According to DFT (r2SCAN), Th3Si4H2 in P-62m has a magnetic moment of 0.00 μB per atom. According to r2SCAN+rVV10, Li2MgIr2 in I4/mmm has a density of 9.41 g/cm³, a cohesive energy of 4.11 eV/atom and a states at Fermi level of 0.737 per eV per atom.